Task: estimate the MACE-MPA-0 (machine-learned potential) result for HfCr3N4 (hafnium chromium nitride) (No. 65).
Answer: K_0 209 GPa

Task: estimate the rev-vdW-DF2 result for NbMoSe3S (P3m1) (-1.5% biaxial strain in the (0001) plane).
Answer: volume per atom 20 A^3/atom

Q: What does DFT (r2SCAN) give for InScO3 (P3m1) (-1.2% biaxial strain in the (11-20) plane)?
A: The volume per atom is 12 A^3/atom.

Task: estimate the DFT-PBE result for MoSSe (No. 156) (remark: doubtful: it includes the strain energy of another functional's geometry).
Answer: energy relative to the P-6m2 ordering -1.898 meV atom⁻¹

Q: What does rSCAN give for Ge5C3 (No. 156) (remark: doubtful: it includes the strain energy of another functional's geometry)?
A: The ΔE_f is 0.5 eV atom⁻¹.

Q: What does PET-OMat-S (machine-learned potential) give for a 2D sheet of InS (indium sulfide) (+0.8% in-plane biaxial strain)?
A: The energy relative to the unstrained structure is 0.975 meV atom⁻¹ and the mean normal membrane stress (tension positive) is 0.579 N/m.

Task: estimate the DFT-PBEsol result for K6ZnS4 (potassium zinc sulfide) (No. 186) (ε_[11-20] = +1.5%, uniaxial).
Answer: electron effective mass 0.35 m₀

Task: estimate the PET-OMat-S (machine-learned potential) result for Ga2AlN3 (gallium aluminum nitride) (No. 156) (at 6 GPa).
Answer: volume per atom 11 A^3/atom

Task: estimate the LAK result for Si6GeC5 (No. 157) (under uniaxial strain of +3% in the [11-20] direction, other dimensions fixed).
Answer: electron effective mass 0.33 m₀

Q: What does AM05 give for LiNbO3 (lithium niobium oxide) (No. 160)?
A: The ΔE_f is -2.5 eV atom⁻¹.
In experiments on LiNbO3 (R3c), the formation enthalpy is -1338 kJ/mol.

Task: estimate the PET-OMat-S (machine-learned potential) result for intermetallic AgIn (No. 123) ((001) plane strained biaxially by +1.2%).
Answer: energy relative to the unstrained structure 2.023 meV atom⁻¹ and mean in-plane normal stress in the tension-positive convention 1.145 GPa

Q: What does MACE-MPA-0 (machine-learned potential) give for LaNiPS (No. 129) (remark: doubtful: it relaxed to a cell whose proportions differ from the given one's by over 8%)?
A: The minimum optical phonon frequency ω_min at the Γ point (imaginary modes negative) is -108.9 cm⁻¹.

Task: estimate the DFT (LDA) result for a 2D sheet of AuHO2.
Answer: computed smallest valence-to-conduction band gap at the same k-point 1.742 eV

Task: estimate the DFT-PBEsol result for AuCu3-type ScIn3 (No. 221) ((001) plane strained biaxially by +1%).
Answer: computed band-gap energy 0.0 eV

Task: estimate the optB88-vdW result for SnTaS2Se2 (P3m1).
Answer: volume per atom 23 A^3/atom

Task: estimate the rev-vdW-DF2 result for SnCdSSe (No. 6).
Answer: volume per atom 24 A^3/atom

Q: What does DFT-PBEsol give for Rb4CdAsP (No. 160)?
A: The hole effective mass (harmonic mean over directions) is 1.821 m₀, the Voigt–Reuss–Hill shear modulus is 6.98 GPa, the Hill-averaged Young's modulus is 18.11 GPa, the elastic stiffness coefficient c11 is 25.87 GPa and the elastic stiffness coefficient c12 is 9.53 GPa.

Q: What does MACE-MPA-0 (machine-learned potential) give for L12 PdCu3 (No. 221)?
A: The polycrystalline longitudinal elastic wave velocity v_l is 4.763 km s⁻¹, the S-wave velocity of the polycrystalline material is 2.422 km s⁻¹ and the Debye temperature Θ_D from the average sound velocity is 344.4 K.
Experimentally, PdCu3 (Fm-3m) has a Debye temperature of 323 K (calorimetric, disordered).

Q: What does PET-OMat-S (machine-learned potential) give for B5As2Sb3 (No. 160)?
A: The elastic stiffness coefficient c44 is 82.30 GPa, the Poisson's ratio (Voigt–Reuss–Hill average) is 0.173, the Vickers hardness H_V from an empirical formula is 13.40 GPa, the polycrystalline longitudinal elastic wave velocity v_l is 6.288 km s⁻¹, the S-wave velocity of the polycrystalline material is 3.954 km s⁻¹ and the Debye temperature Θ_D from the average sound velocity is 507.5 K.

Q: What does DFT (LDA) give for GaAlN2 (R3m)?
A: The Voigt–Reuss–Hill shear modulus is 91.19 GPa, the Hill-averaged Young's modulus is 229.8 GPa, the elastic stiffness coefficient c11 is 328.0 GPa, the elastic stiffness coefficient c12 is 95.63 GPa and the elastic stiffness coefficient c13 is 37.14 GPa.

Task: estimate the PET-MAD-S 1.6 (machine-learned potential) result for YScGaN3 (P3m1).
Answer: K_0 187 GPa

Task: estimate the DFT (r2SCAN) result for ordered Na0.5Li0.5NbS3 (No. 155).
Answer: computed band-gap energy 0.0 eV

Q: What does GFN1-xTB (tight binding) give for IrCo3Si4 (iridium cobalt silicide) (No. 146) (ε_[0001] = -1%, uniaxial)?
A: The minimum optical phonon frequency ω_min at the Γ point (imaginary modes negative) is 128.1 cm⁻¹.

Q: What does PBE+D3(BJ) give for ceria (CeO2) (ε_[110] = -2%, uniaxial)?
A: The energy relative to the unstrained structure is 2.878 meV atom⁻¹ and the stress along the uniaxial loading direction (positive for tension) is -3.506 GPa.